SnSi₄Ge₅ (R3m)
functional: PBEsol
heat of formation: 0.06 eV atom⁻¹